Q: What does r2SCAN+rVV10 give for a single Li adatom on free-standing pristine monolayer h-BN under 4% biaxial tensile strain (remark: not checked against measurements)?
A: The energy barrier for passing through the monolayer from the landing site is 5.05 eV.

Task: estimate the transition-state theory on r2SCAN+rVV10 (no better than guessing on published processes) result for the initial uptake of MoCl5 after the inhibitor butanal (100 Pa; a layer with a one-molecule gap in each cell wherever it stays) on clean (110) surface of molybdenum in comparison with amorphous TiO2 bearing 4.1 OH per square nanometer (precursor pressure at the surface 10 Pa) (remark: this method missed its lab check on sticking probabilities; first steps on ideal surfaces, not a film's selectivity; one patch of a glass that a learned potential made; the limits are for a further step that takes 1 s or no time; this approach missed its lab check on selectivity; uptake on Mo(110) is rough; uptake on TiO2 is rough).
Answer: lower limit of the common logarithm of the Mo(110)-to-TiO2 uptake-rate ratio at 550 °C -1.0 and upper limit of log10 of the uptake rate on Mo(110) over that on TiO2 at 550 °C 0.4

Task: estimate the BEEF-vdW on rescaled rev-vdW-DF2 geometries result for a substitutional Ga impurity at a lattice site 3.1 Å beneath the (100) surface of W (remark: the same calculation in rev-vdW-DF2 missed its lab check on pure metals).
Answer: energy change on replacing one tungsten atom with gallium drawn from gaseous GaH3 less 3/2 H2, the removed atom going to solid tungsten -0.62 eV and seg. energy (ref. like site at depth 4.6 Å, negative favors this site) -0.41 eV

Task: estimate the r2SCAN result for AlNi (space group Pm-3m) (tensile axis ∥ [100], all other σij = 0) (remark: past the first instability in r2SCAN).
Answer: true tensile stress at 40% strain 33.1 GPa, true tensile stress at 42.5% strain 35.8 GPa, true tensile stress at 45% strain 38.1 GPa, true tensile stress at 47.5% strain 40.0 GPa, true tensile stress at 50% strain 41.7 GPa and true tensile stress at 52.5% strain 42.9 GPa

Task: estimate the HISS result for an O vacancy with added 2 F near the interface of amorphous HfO2 on amorphous In2O3 (5.4 Å into the amorphous HfO2 from interface 1) (remark: one site in one model; a nearby site is lower; a lower state of another sort isn't counted; a lower structure may be missing; not checked against measurements).
Answer: ΔE of the passivation reaction with F2 molecules as reference, EF = midgap of a-In2O3 (ΔE < 0 exothermic) -6.03 eV and passivation energy by reaction with 2 HF molecules and release of H2, negative if exothermic, Fermi level at midgap of amorphous In2O3 0.05 eV

Q: What does LAK + defect scattering theory give for the O_i defect in Al3Ru2 (space group I4/mmm) (remark: not checked against measurements)?
A: The Tr(Δρ0)/(3c) (c → 0) is 24.5 μΩ cm per at.%.

Task: estimate the r2SCAN+rVV10 result for the reaction Si-N + NH3 → Si-NH2 + H-N of one molecule with one Si-N bond in hydrogenated amorphous silicon carbonitride (SiCN:H) with 21% H (modelled as Si46N32C26H28) (mean over 3 typical bonds) (remark: this method missed its lab check on reaction energies; the glass is a bond-switching model; this glass's gap and easiest reactions may be those of defects; many such bonds gave no path; at some sites the attacked bond doesn't fully break).
Answer: energy of reaction from the separated gas molecule and glass, negative when energetically favored 1.49 eV

Q: What does PBEsol on rescaled r2SCAN geometries give for a free-standing 1.89 nm thick (110) film of AlRh (space group Pm-3m) (9 ML thick) (remark: not checked against measurements)?
A: The excess energy with respect to bulk at 0 K is 0.175 eV per atom and the energy relative to bulk, normalised to the nominal surface area (T = 0 K) is 2.02 J/m2.

Q: What does PBE0-D3(BJ)/SMD//B3LYP-D4 give for the aqueous oxidation of the Si-Si bond of Si(OH)F-Si on an edge of a ten-atom cage cut from silicon and capped with H, as on a (100) face (a cluster model of silicon) by H2O2 (3 further explicit waters, etchant at 1 mol/L, multistep oxidation) (remark: this method missed its lab check)?
A: The largest free energy barrier at 25 °C measured from the reactants or any preceding minimum is 60.3 kJ/mol and the per-bond log10 TST rate (rate in s⁻¹) for 1 M etchant at T = 25 °C is 2.2.

Q: What does CCSD(T)//ωB97X-D3(BJ) give for the gas-phase dissociation SiH3(OAc) → SiH2(OAc) + H (remark: not checked against measurements)?
A: The bond dissociation energy at 0 K is 3.99 eV.

Q: What does transition-state theory on rev-vdW-DF2//r2SCAN+rVV10 give for the reaction O-H* + Ru(EtCp)(NC4H4) → O-Ru(EtCp)* + pyrrole (Ru(EtCp)(NC4H4) = (ethylcyclopentadienyl)(pyrrolyl)ruthenium) on a-HfO2 with an OH site density of 6.7 sites/nm² (1.19 nm² supercell, gas pressure 10 Pa) (remark: not checked against measurements; one patch of a glass that a learned potential made)?
A: The Arrhenius activation energy of the gaseous product's desorption step, 250 °C is 0.54 eV and the log10[k_des(product) (s⁻¹)] at 250 °C is 12.2.

Task: estimate the RPBE//rev-vdW-DF2 result for AlH3Cl* + CoCl* → AlH2Cl* + CoHCl* on CoAl(110) (Al/Co termination) (remark: this method puts whole depositions too far uphill; the program warned about an electronic state).
Answer: energy of reaction with all species adsorbed separately -0.59 eV

Task: estimate the LAK on r2SCAN geometries result for a Zn atom (bonded to 4 O; to 5 O without the defect; 2.32 Å from the defect) at interstitial H (charge +1; as a hydroxyl; nearest metals Zn at 2.3 Å, Zn at 2.6 Å, Zn at 2.6 Å, In at 2.7 Å and In at 2.8 Å) in a-InGaZnO (In:Ga:Zn = 1:1:2) (remark: such values missed their lab check; a learned potential made the glass; the sign means little, as η is near 1).
Answer: ⁶⁷Zn quadrupole coupling constant (C_Q) -31.1 MHz

Task: estimate the RPBE + dilute-defect thermodynamics result for interstitial Al in Pd2Al3 (space group P-3m1) (in an open site, not as a dumbbell, lowest such form found) (remark: not checked against measurements).
Answer: Arrhenius formation energy at 300 °C at exact stoichiometry 0.53 eV, effective defect formation energy E_f,eff from the local Arrhenius slope of concentration at 300 °C, off-stoichiometric with 0.2 at.% excess Al 0.33 eV and effective defect formation energy E_f,eff from the local Arrhenius slope of concentration at 300 °C, off-stoichiometric with 0.2 at.% excess Pd 0.87 eV

Q: What does transition-state theory on r2SCAN+rVV10 give for FC6H4NH2 adsorbed on amorphous Si3N4 with 4.3×10¹⁴ cm⁻² NH2 and 4.3×10¹⁴ cm⁻² NH (1.16 nm² supercell, gas pressure 10 Pa) (remark: not checked against measurements; one patch of a glass that a learned potential made; the reference surface relaxed to a lower form; the slab has a lower form)?
A: The log10 θeq of the intact molecule at 250 °C, neglecting reactions is -5.6.

Task: estimate the transition-state theory on HSE06-D3(BJ)//r2SCAN+rVV10 result for 2,2,6,6-tetramethyl-3,5-heptanedione (enol) adsorbed on amorphous Al2O3 with 7.2 OH per nm² (2.22 nm² cell) (remark: not checked against measurements; one patch of a glass that a learned potential made; the slab has a lower form).
Answer: Arrhenius desorption activation energy of the intact molecule at 250 °C 1.33 eV, log10 of the molecular desorption rate constant in s⁻¹ at 150 °C 2.9, log10 of the molecular desorption rate constant in s⁻¹ at 250 °C 6.0, log10 of the molecular desorption rate constant in s⁻¹ at 350 °C 8.0 and log10 of the molecular desorption rate constant in s⁻¹ at 450 °C 9.5

Q: What does optB88-vdW//rev-vdW-DF2 give for Rh(C2H4)2 on the (111) surface of rhodium (remark: the same calculation in rev-vdW-DF2 missed its lab check)?
A: The energy of formation from Rh(s), CH4(g) and H2(g) is 3.42 eV.

Q: What does r2SCAN+rVV10 give for B-doped wurtzite Al0.75Sc0.25N with B on 8.33% of cation sites ((0001) epitaxial film, +2% biaxial strain, alloy modeled by one Al32Sc12B4N48 SQS) (remark: this method missed its lab check)?
A: The electromechanical coupling coefficient k_t² is 25.8 %.

Q: What does PBEsol on r2SCAN geometries give for vacancy-assisted Mo migration in RuTi (space group Pm-3m) (substituting for Ru, as a complex with a vacant Ru site) (remark: the same calculation in r2SCAN missed its lab check; an upper bound)?
A: The activation energy for diffusion with a frozen-in vacancy concentration is 4.27 eV.

Task: estimate the LAK on r2SCAN geometries result for an O atom (bonded to 2 In and 2 Zn; 3.53 Å from the defect) at interstitial H (charge +1; as a hydroxyl; nearest metals In at 2.6 Å, Ga at 2.7 Å, Zn at 2.7 Å, Zn at 2.8 Å and Ga at 3.0 Å) in amorphous InGaZnO4 (remark: such values missed their lab check; a learned potential made the glass).
Answer: C_Q(¹⁷O) 1.66 MHz

Task: estimate the ωB97M(2)//PBE0-D3(BJ) result for the gas-phase reaction SbMe2(iPr) → SbMe2 + iPr.
Answer: BDE at 298 K 232.2 kJ/mol

Q: What does LAK + Boltzmann transport with a constant relaxation time give for rock-salt PSc (space group Fm-3m) (after r2SCAN structural relaxation) (remark: the same calculation in r2SCAN missed its lab check on Hall coefficients for a constant mean free path; the mean Hall coefficient's sign depends on the scattering that is assumed)?
A: The ordinary RH (295 K, B → 0) is 1.54 ×10⁻¹⁰ m³/C.

Q: What does transition-state theory on rev-vdW-DF2//r2SCAN+rVV10 give for the reaction SiH2(NEt2)2 → SiH(NEt2)2* + H* (SiH2(NEt2)2 = bis(diethylamino)silane) at a full inhibitor layer of aniline (bound by aniline → C6H6N* + ½ H2; 2.6 per nm²), less one molecule per cell, on bare Mo(110) (1.54 nm² cell, gas at 10 Pa) (remark: not checked against measurements; assumes that the H is carried off; with estimated vibrations)?
A: The log₁₀ of the net reaction rate per surface site (s⁻¹) at 150 °C, side reactions ignored is 4.3, the log₁₀ of the net reaction rate per surface site (s⁻¹) at 250 °C, side reactions ignored is 4.2 and the log₁₀ of the net reaction rate per surface site (s⁻¹) at 350 °C, side reactions ignored is 4.2.

Q: What does ωB97M-V//ωB97X-D3(BJ) give for the fragmentation of gaseous Si(SiH3)F3 into SiF3 and SiH3⁻ upon electron capture (remark: not checked against measurements)?
A: The thermodynamic threshold energy at 0 K is 2.15 eV.

Q: What does ωB97M-V/SMD//B3LYP-D4 with 12 explicit outer waters give for [Hf(C2O4)(OH)3(H2O)]- in aqueous media (octahedral, singlet, ligand bound by 2 carboxyl O; ligand, in any protonation state: oxalate)?
A: The total outer-water charge (IAO) is -0.15 e.

Task: estimate the HSE06 result for the S_Si–B_Si pair in diamond cubic Si (space group Fd-3m) (charge 0, spin 1/2, about C3v symmetry, nucleus: Si with 4 Si at 2.35 to 2.38 Å, 3.79 Å from the atom with the most spin, mean of 6 alike) (remark: probably depends on the cell's size; the isotropic part lacks core polarization).
Answer: isotropic hyperfine interaction with the ²⁹Si nucleus -9.50 MHz and ²⁹Si anisotropic hyperfine parameter b (with A∥ = a + 2b) -0.97 MHz

Q: What does r2SCAN+rVV10 with its own Born charges and ε∞ give for anatase-phase TiO2 with 1 Ti replaced by Y and 1 O replaced by F in a cell of 8 formula units (lowest-energy configuration found, relaxed at zero stress, space group Cm, ideal anatase axes a ≤ b, single domain, clamped, 0 K) (remark: this method missed its lab check; a very soft mode makes the permittivity uncertain along one axis; functionals disagree over twofold along one direction; functionals give different space groups; the cell is polar, so this may be a frozen ferroelectric's response)?
A: The static relative permittivity along the a axis is 39.7, the b-axis static dielectric constant is 254 and the static relative permittivity along the c axis is 22.6.

Task: estimate the HISS result for an O vacancy near the interface of amorphous HfO2 on amorphous InGaZnO4 (1.5 Å into the amorphous HfO2 from interface 2, total charge 0, reaction: the O vacancy + H2 → 2 H on its cations) (remark: one path at one site in one model; the reactants have a lower arrangement; not checked against measurements).
Answer: forward energy barrier 0.57 eV and energy of the final state relative to the initial state -0.71 eV

Q: What does rev-vdW-DF2 give for solid C16H48O2Si8 (SMILES C[Si](C)(C)O[Si]1(C)[Si](C)(C)[Si](C)(C)[Si](C)(O[Si](C)(C)C)[Si](C)(C)[Si]1(C)C) (molecular solid, space group: P21/c, formula units per primitive cell: 2) (remark: this method missed its lab check on differences between like compounds; this functional's sublimation energies depend on the pseudopotentials)?
A: The sublimation energy excluding zero-point and thermal contributions is 137.9 kJ/mol, the estimated sublimation enthalpy ΔH_sub at 298 K (static ΔE_sub − 2RT) is 132.9 kJ/mol, the static sublimation energy without molecular relaxation is 145.9 kJ/mol and the ΔE_relax (isolated molecule, crystal geometry → optimized geometry) is -8.1 kJ/mol.

Q: What does r2SCAN + T-matrix and Boltzmann transport give for the H_i defect in cassiterite (O2Sn) (q = +1, defect density 1×10²⁰ cm⁻³, without phonon-carrier scattering) (remark: this method missed its lab check on dopants that give free carriers; the defect's scattering is probably a little low)?
A: The mean defect scattering rate of 1.5 THz phonons is 0.27 ns⁻¹, the mean defect scattering rate of 2 THz phonons is 1.0 ns⁻¹, the mean defect scattering rate of 3 THz phonons is 13 ns⁻¹, the mean defect scattering rate of 4 THz phonons is 22 ns⁻¹, the mean defect scattering rate of 6 THz phonons is 30 ns⁻¹ and the mean defect scattering rate of 8 THz phonons is 42 ns⁻¹.

Task: estimate the ωB97X-D3(BJ) result for gaseous CaCl2 (name: calcium dichloride).
Answer: vibrational wavenumber in the harmonic approximation (mode 1 out of 4, lowest first) 24 cm^-1, vibrational wavenumber in the harmonic approximation (mode 2 out of 4, lowest first) 34 cm^-1, vibrational wavenumber in the harmonic approximation (mode 3 out of 4, lowest first) 290 cm^-1 and vibrational wavenumber in the harmonic approximation (mode 4 out of 4, lowest first) 440 cm^-1

Task: estimate the r2SCAN ΔSCF on r2SCAN+rVV10 geometries result for an Al atom (in C2H6Al; bonded to H and 2 C, and to 2 Ni of the surface) of reacted AlMe3 (split into C2H6Al (on Ni and Si) and CH3 (on Si)) on clean NiSi(010) (Pnma setting, b the shortest axis) (adsorbed at a surface density of 0.89 × 10¹⁴ per cm²) (remark: its lab check passed, but had no case like this; the thin slab distorts; the surface is metastable, as it has a lower form; its calibration, in a metal, may not carry over; other products may be lower).
Answer: BE(Al 2p3/2) relative to the Fermi edge with single-line experimental calibration 72.35 eV